Simulation summary

Crystal  Symmetry  Functional  Remark  Result
I4/mmm NbGa3(112) on P2/c ScTaO4(110), fit 3  -  r2SCAN+rVV10 with HSE06 band edges  this method failed a lab check: a barrier's change between two metals on one substrate  n-type Schottky barrier height 1.91 eV; p-type Schottky barrier height 3.89 eV
film of fcc Au (100) on NaCl-type LuN (100)  -  r2SCAN+rVV10  this method failed a lab check: work of separation  work of separation 1.53 J m⁻²
film of cubic Ir (110) on cubic GaP (110)  -  r2SCAN+rVV10  -  shortest interatomic distance across the interface 2.20 Å; interface dipole (ID) 0.424 eV
LaTc2Ge2  I4/mmm  r2SCAN meta-GGA  -  ρ_calc 8.22 g/cm³; ΔE vs. competing phases 90 meV per atom; E_coh 5.32 eV/atom; electronic DOS g(EF) 0.58 per eV per atom
P-43m Cu3NbSe4(110) on F-43m GaAs(110)  -  r2SCAN+rVV10  -  work of separation 0.777 J m⁻²; shortest interatomic distance across the interface 2.30 Å; interface dipole (ID) -0.205 eV
SrTiO3/Ba0.5Ca0.5TiO3, (001) orientation, at the in-plane lattice constant of Ba0.5Ca0.5TiO3  -  a dielectric-dependent hybrid with spin–orbit coupling  this method failed a lab check: barrier for electrons  band offset CBM(Ba0.5Ca0.5TiO3) − CBM(SrTiO3) -0.102 eV
film of hexagonal Si3N4 (0001) on cubic GaP (111)A, fit 2  -  r2SCAN+rVV10  -  work of separation 2.25 J m⁻²; shortest interatomic distance across the interface 1.91 Å; interface dipole (ID) 1.53 eV
film of rock-salt MgO (100) on SiC (100) [F-43m], fit 2  -  r2SCAN+rVV10  -  shortest interatomic distance across the interface 1.75 Å; interface dipole (ID) -3.52 eV
tetragonal Ga2Te5 (121) deposited on tetragonal CuInSe2 (110), fit 2  -  r2SCAN+rVV10 with HSE06 band edges  -  band offset VBM(Ga2Te5) − VBM(CuInSe2) -0.271 eV; band offset CBM(Ga2Te5) − CBM(CuInSe2) 0.483 eV
film of rhombohedral RbYS2 (0001) on trigonal HfS2 (0001)  -  r2SCAN+rVV10  -  work of separation 0.303 J m⁻²; shortest interatomic distance across the interface 3.27 Å; interface dipole (ID) -3.03 eV
film of cubic AlAs (110) on cubic MgSe (100)  -  r2SCAN+rVV10  -  work of separation 0.663 J m⁻²; shortest interatomic distance across the interface 2.61 Å; interface dipole (ID) 1.61 eV
film of fcc Au (111) on trigonal CaSb2O6 (11-20)  -  r2SCAN+rVV10  -  shortest interatomic distance across the interface 2.15 Å; interface dipole (ID) -1.12 eV